Computed values

amorphous InGaZnO4, O atom (neighbours Ga at 1.84 Å (which has 4 O), Zn at 1.89 Å (4 O), Zn at 1.89 Å (4 O); 2.3 Å from the defect) at an O vacancy holding one H (charge -1; as H on metal; the missing O was bonded to 1 In, 1 Ga and 2 Zn; nearest metals Ga at 1.7 Å, Zn at 2.0 Å, Zn at 2.4 Å, In at 3.1 Å and Ga at 3.2 Å) by DFT-r2SCAN (remark: such values missed their lab check; a learned potential made the glass; it may ionize in a larger cell; metals trap two of the electrons, and in HSE06 such forms are almost never as stable as charge +1; the sign means little, as η is near 1) -> C_Q (e²qQ/h) of ¹⁷O -3.72 MHz, quadrupole asymmetry parameter η 1